Formula	Symmetry	System	Functional	Remark	Result
Ca4SbBr5	C2/m	-1.5% uniaxial strain along [010]	r2SCAN	-	hole mass (harmonic mean over directions) 0.543 m_e; energy relative to the unstrained cell 1.011 meV/atom; uniaxial stress, positive in tension -0.645 GPa
CsInTlBi	R3m	with the lattice vectors of CsLiTlBi	MGGAC	-	hole mass (harmonic mean over directions) 0.260 m_e
CdGa4As4Se	Cm	on the lattice of CdGa4P4Se	PBEsol	doubtful: it relaxed to a cell whose proportions differ from the given one's by over 8%	hole mass (harmonic mean over directions) 0.132 m_e
C<sub>18</sub>H<sub>12</sub>N<sub>2</sub>Te<sub>2</sub>	C2	-	r2SCAN+D3(BJ)	-	hole mass (harmonic mean over directions) 2.555 m_e
cubic perovskite silver tantalate	-	with the lattice vectors of KTaO<sub>3</sub>	BLYP	-	hole mass (harmonic mean over directions) 1.676 m_e; shear modulus (Hill average) 87.87 GPa; Young's modulus (Hill average) 226.2 GPa; elastic constant C11 353.6 GPa; elastic constant C12 88.42 GPa
ScGaO<sub>3</sub>	Pmn2<sub>1</sub>	-	r2SCAN	doubtful	hole mass (harmonic mean over directions) 1.753 m_e
C2H2BClF3N	P-1	at 1 GPa	HSE06+D3(BJ)	doubtful	hole mass (harmonic mean over directions) 4.686 m_e
LaLuO3	P3m1	+0.8% biaxial strain in the (11-20) plane	mBJ	-	hole mass (harmonic mean over directions) 1.624 m_e
γ-lithium phosphate	-	-	r2SCAN	doubtful	hole mass (harmonic mean over directions) 4.016 m_e
C<sub>4</sub>H<sub>9</sub>NO<sub>4</sub>Se	Pc	pressure: 2 GPa	r2SCAN	-	hole mass (harmonic mean over directions) 1.772 m_e
Tl<sub>6</sub>AlGaPtO<sub>8</sub>	F-43m	-	EV93	doubtful	hole mass (harmonic mean over directions) 1.656 m_e
AlGaTa<sub>2</sub>O<sub>8</sub>	Cm	-	r2SCAN	doubtful	hole mass (harmonic mean over directions) 2.903 m_e
Sc<sub>4</sub>Al<sub>3</sub>N<sub>7</sub>	R3m	-	PBEsol	doubtful: the gap is so narrow that the bands may be inverted	hole mass (harmonic mean over directions) 0.445 m_e
InScB<sub>2</sub>N<sub>4</sub>	P3m1	-	vdW-DF	-	hole mass (harmonic mean over directions) 0.646 m_e
AgPbTeF	P4/nmm	-	r2SCAN	doubtful	hole mass (harmonic mean over directions) 0.706 m_e
La<sub>2</sub>YCu<sub>3</sub>O<sub>6</sub>	C2/m	biaxial ε<sub>∥</sub> = +3%, (001) plane	r2SCAN	doubtful	hole mass (harmonic mean over directions) 1.932 m_e